First-principles data

rev-vdW-DF2 run on dimerized Si(100) slab (2×1 reconstruction, one terminal H per dimer atom), band of the scissor of CH2 bonded to two C (mixed with the antisymmetric deformation of CH3 bonded to C; one mode per cell) at the reacting site after the step Si-H* + Si(nPr)Cl3 → Si-Si(nPr)Cl2* + HCl, lateral cell size 1.2 nm² (remark: not checked against measurements; the product may have lower forms) finished: IR band intensity per simulation cell (electric field along the surface normal) = 0.0 km/mol
r2SCAN run on alpha-quartz SiO2, nearest-neighbor Mg(Si)–V(O) pair, defect charge of 0 (remark: such values missed their lab check; an unsure alignment) finished: initial-state Si 2p core-level shift ΔEB with respect to the perfect crystal for the atom at 2.3 Å from the defect centre = 1.30 eV, initial-state ΔEB(O 1s), defective minus perfect crystal, for a single atom 2.3 Å from the defect centre (lower signed value of 2 site types there) = 0.68 eV, initial-state chemical shift of the oxygen 1s binding energy, referenced to the perfect lattice, for the atom with the higher value of 2 distinct kinds lying 2.3 Å from the centre of the defect = 0.83 eV, initial-state O 1s core-level shift ΔEB with respect to the perfect crystal for the atom at 2.5 Å from the defect centre = 0.85 eV, initial-state O 1s core-level shift ΔEB with respect to the perfect crystal for the atom at 2.7 Å from the defect centre = -2.27 eV, initial-state O 1s core-level shift ΔEB with respect to the perfect crystal for the atom at 3.3 Å from the defect centre = -2.37 eV
HISS run on zircon-type HfSiO4, V(O) defect, total magnetic moment 0 μB for q = 0 and 1 μB for q = -1 (remark: one charge is never the lowest (negative U); this method missed its lab check) finished: charge-state transition level (0/-1) referenced to the VBM = 7.19 eV, charge-state transition level (0/-1) under the CBM = 1.02 eV
transition-state theory on PBEsol with r2SCAN+rVV10's prefactor run on isolated Ru adatom on 1 ML pseudomorphic Ir/Ru(0001) (remark: not checked against measurements; functionals disagree on its spin; the added element's arrangement is assumed) finished: jump rate per path along the easiest diffusion direction at 25 °C = 1.1e+06 s⁻¹, jump rate per path along the easiest diffusion direction at 100 °C = 2.1e+07 s⁻¹, jump rate per path along the easiest diffusion direction at 250 °C = 5.8e+08 s⁻¹, jump rate per path along the easiest diffusion direction at 400 °C = 3.7e+09 s⁻¹
r2SCAN run on a-InGaZnO4 (low density, 5.24 g/cc), O atom (bonded to 2 In and 1 Zn; 3.67 Å from the defect) at an O vacancy (charge +2; the missing O was bonded to 1 Ga and 2 Zn; nearest metals Zn at 2.1 Å, Zn at 3.1 Å, Zn at 3.3 Å, Zn at 3.4 Å and In at 3.4 Å) (remark: such values missed their lab check; a learned potential made the glass; includes a lasting rearrangement of the glass) finished: ¹⁷O NMR quadrupolar coupling parameter C_Q = 5.02 MHz, asymmetry parameter of the nuclear quadrupole interaction = 0.51
transition-state theory on r2SCAN+rVV10 run on amorphous Si3N4 with surface densities of 4.3 NH2 and 4.3 NH per nm², reaction N-H* + Ru(tmm)(CO)3 → N-Ru(CO)3(tmm·H)* (Ru(tmm)(CO)3 = tricarbonyl(trimethylenemethane)ruthenium) at a full inhibitor layer of CF3COOH (bound by CF3COOH + NH2* → C2O2F3* + NH3; 3.4 per nm²), less one molecule per cell,, 1.16 nm² supercell, gas pressure 10 Pa (remark: not checked against measurements; from a constrained structure, not a true saddle; its edge-sharing tetrahedra may be unusually reactive; one patch of a glass that a learned potential made; the product can fall back, so it assumes a further step that takes 1 s; the slab has a lower form; the true top may be higher; with estimated vibrations) finished: log10 of net reaction events per site per second at 150 °C, disregarding competing reactions = -13.3, log10 of net reaction events per site per second at 250 °C, disregarding competing reactions = -13.4, log10 of net reaction events per site per second at 350 °C, disregarding competing reactions = -13.4
r2SCAN+rVV10 run on ZnMe2 adsorbed on bare Mo(110), molecularly adsorbed at 0.89 per nm² (remark: at best metastable, as a reacted form is lower in r2SCAN+rVV10) finished: shortest Zn(adsorbate)-Mo(surface) bond length = 2.59 Å, shortest C(adsorbate)-Mo(surface) bond length = 2.69 Å, largest change in zinc-carbon bond length on adsorption = 0.071 Å, largest change in carbon-hydrogen bond length on adsorption = 0.011 Å
rev-vdW-DF2 run on cyclo[C(CH2CH3)(SiI2)CHCHCHCH] adsorbed on the mixed Ru/Si-terminated (110) surface of CsCl-type RuSi finished: net charge of the adsorbed species by Bader analysis = 0.09 e, ΔΦ (after minus before adsorption) at one adsorbate per 1.7 nm² = -0.66 eV, wavenumber of the stiffest harmonic adsorbate mode = 3127 cm^-1
r2SCAN run on ZnO (P63mc), As on O's site at the prismatic stacking fault on (11-20), with a shift of 1/2[1-101], charge -1 finished: Q_Bader(As), site nearest the fault plane = -0.95 e, d_min(As–X) at the site nearest the fault plane, X = any neighboring atom = 2.312 Å, Q_Bader(As), far from the fault = -0.93 e, distance between As and its closest neighboring atom, far from the fault = 2.287 Å
rev-vdW-DF2 run on dissociation of star-shaped C4* into CCC* and C* on Si-terminated Mo3Si(110), star-C4: three bare carbon atoms around a fourth (remark: this method missed its lab check; the surface itself rearranges) finished: activation energy from the adsorbed reactant = 0.30 eV
r2SCAN+rVV10 run on w-ZnO:Cd with Cd at 25% of cation sites, (0001) layer biaxially strained by +3%, one Zn36Cd12O48 quasirandom cell, no configurational averaging (remark: not checked against measurements) finished: electromechanical coupling coefficient k_t² = 23.7 %
r2SCAN+rVV10//rev-vdW-DF2 run on reaction Si2H6* + F* → SiH3SiH2* + HF* on Si-terminated TaSi2(10-12) (remark: the same calculation in rev-vdW-DF2 missed its lab check; an adsorbate has partly split; a lower path, on which other bonds change too, may exist; a much lower path may exist) finished: activation barrier with respect to the separately adsorbed reactants = 2.46 eV
RPBE on rescaled r2SCAN geometries run on Pt (Fm-3m), H(i) defect, preferred site, H chemical potential from H2(g) (remark: run without spin, though r2SCAN would give the crystal moments) finished: energy of solution ΔE_sol (ZPE not included) = 0.63 eV, ZPE-corrected solution energy (ZPE from r2SCAN) = 0.68 eV
HSE06 ΔSCF on r2SCAN+rVV10 geometries run on clean (0001)-oriented α-Al2O3 surface, Si atom (in Cl5Si2; bonded to 3 Cl and Si) of reacted Si2Cl6 (split into Cl5Si2 (on Al and O) and Cl (on Al)), 0.73 nm⁻² coverage (remark: its lab check passed, but had no case like this; other products may be lower) finished: Si 2p3/2 BE (vs. E_vac of the adsorbate-free surface, one-point calibration to experiment) = 107.53 eV
G0W0@r2SCAN + r2SCAN relaxation energies run on zinc-blende GaAs (F-43m), Ta(Ga) defect (remark: spin-orbit coupling matters here, and is left out; less sure for a partly filled d or f shell; a charge may not be stable; not converged with the cell's size; not checked against measurements) finished: charge-state transition level (+2/+1) referenced to the VBM = 0.33 eV
ωB97M-V//r2SCAN+rVV10 run on acetylacetone (enol) adsorbed on fluorinated monoclinic ZrO2(-111), with 18.0 F per nm², molecularly adsorbed at 0.75 per nm² (remark: not checked against measurements; the surface is metastable, as it has a lower form; a bond of the surface opens) finished: binding energy to the surface (negative if bound) = -1.48 eV